Simulation summary

## bimolecular gas-phase exchange MoF6 + AlH3 → MoHF5 + AlH2F
ωB97X-D3(BJ) results
Mo-H distance (new bond in the first product): 1.65 Å
Mo-H Mayer bond order (new bond in the first product): 0.92
Hirshfeld charge on the Mo in the first product: 1.06 e
Al-F distance (new bond in the second product): 1.66 Å
Al-F Mayer bond order (new bond in the second product): 1.08
Hirshfeld charge on the Al in the second product: 0.61 e

## gas-phase protolysis MoH2Cp2 + HCl → MoHCp2Cl + H2
ωB97X-D3(BJ) results
Mo-H distance (reacting bond in the first reactant): 1.67 Å
Mo-H Mayer bond order (reacting bond in the first reactant): 0.84
Hirshfeld charge on the Mo in the first reactant: 0.35 e
H-Cl distance (reacting bond in the second reactant): 1.28 Å
H-Cl Mayer bond order (reacting bond in the second reactant): 0.99

## gaseous MoH2Cl3⁻, triplet, anion of: trichlorodihydridomolybdenum
ωB97X-D3(BJ) results
Mo-H distance (center to ligand): 1.658 Å
shortest Mo-Cl distance (center to ligand): 2.320 Å
longest Mo-Cl distance (center to ligand): 2.395 Å
smallest Cl-Mo-Cl angle: 93 degrees
largest Cl-Mo-Cl angle: 126 degrees
smallest Cl-Mo-H angle: 83 degrees

## gaseous MoH(CO)4, name: tetracarbonylhydridomolybdenum
ωB97X-D3(BJ) results
Mo-H distance: 1.676 Å
shortest Mo-C distance (center to ligand): 2.023 Å
longest Mo-C distance (center to ligand): 2.043 Å
smallest C-Mo-C angle: 90 degrees
largest C-Mo-C angle: 179 degrees
smallest C-Mo-H angle: 67 degrees

## the gas-phase ligand exchange MoO2I2 + AlH3 → MoH(O)2I + AlH2I
ωB97X-D3(BJ) results
Mo-H distance (new bond in the first product): 1.70 Å
Mo-H Mayer bond order (new bond in the first product): 0.93
Hirshfeld charge on the Mo in the first product: 0.79 e
Al-I distance (new bond in the second product): 2.45 Å
Al-I Mayer bond order (new bond in the second product): 1.20
Hirshfeld charge on the Al in the second product: 0.46 e

## the gas-phase reaction MoH2Cp2 + Si(OH)(NH2)3 → MoH(OSi(NH2)3)Cp2 + H2, second reactant: a molecular model of a silanol on nitride; surface modeled: silicon nitride
ωB97X-D3(BJ) results
Mo-H distance (reacting bond in the first reactant): 1.67 Å
Mo-H Mayer bond order (reacting bond in the first reactant): 0.84
Hirshfeld charge on the Mo in the first reactant: 0.35 e
H-O distance (reacting bond in the second reactant): 0.96 Å
H-O Mayer bond order (reacting bond in the second reactant): 0.94

## bimolecular gas-phase exchange MoF6 + SiH2Cl2 → MoHF5 + SiHCl2F
ωB97X-D3(BJ) results
Mo-H distance (new bond in the first product): 1.65 Å
Mo-H Mayer bond order (new bond in the first product): 0.92
Hirshfeld charge on the Mo in the first product: 1.06 e
Si-F distance (new bond in the second product): 1.59 Å
Si-F Mayer bond order (new bond in the second product): 1.15
Hirshfeld charge on the Si in the second product: 0.43 e

## bimolecular gas-phase exchange MoCl4 + AlH(CH3)2 → MoHCl3 + Al(CH3)2Cl
ωB97X-D3(BJ) results
Mo-H distance (new bond in the first product): 1.65 Å
Mo-H Mayer bond order (new bond in the first product): 0.98
Hirshfeld charge on the Mo in the first product: 0.57 e
Al-Cl distance (new bond in the second product): 2.11 Å
Al-Cl Mayer bond order (new bond in the second product): 1.14
Hirshfeld charge on the Al in the second product: 0.58 e

## the gas-phase reaction MoO2Br2 + SiH(OSiH3)3 → MoH(O)2Br + SiBr(OSiH3)3, second reactant: a molecular model of a hydride; surface modeled: silica
ωB97X-D3(BJ) results
Mo-H distance (new bond in the first product): 1.70 Å
Mo-H Mayer bond order (new bond in the first product): 0.93
Hirshfeld charge on the Mo in the first product: 0.83 e
Si-Br distance (new bond in the second product): 2.22 Å
Si-Br Mayer bond order (new bond in the second product): 1.08
Hirshfeld charge on the Si at the reaction site in the second product: 0.55 e

## transition state of the gas-phase abstraction MoH2Cp2 + O → MoHCp2 + OH, reaction in the triplet state
ωB97X-D3(BJ) results
Mo-H distance (breaking bond): 1.68 Å
Mo-H Mayer bond order (breaking bond): 0.70
O-H distance (forming bond): 1.58 Å
O-H Mayer bond order (forming bond): 0.18

## gaseous MoHF4, name: tetrafluorohydridomolybdenum
ωB97X-D3(BJ) results
Mo-H distance: 1.650 Å
shortest Mo-F distance (center to ligand): 1.798 Å
longest Mo-F distance (center to ligand): 1.873 Å
smallest F-Mo-F angle: 90 degrees
largest F-Mo-F angle: 177 degrees
smallest F-Mo-H angle: 88 degrees

## transition state of the gas-phase reaction MoH2Cp2 + Si(NH2)3 → MoHCp2 + SiH(NH2)3, doublet path; second reactant: a molecular model of a K centre, which is a threefold Si with an unpaired electron; surface modeled: silicon nitride
ωB97X-D3(BJ) results
Mo-H distance (breaking bond): 1.95 Å
Mo-H Mayer bond order (breaking bond): 0.28
Si-H distance (forming bond): 1.54 Å
Si-H Mayer bond order (forming bond): 0.68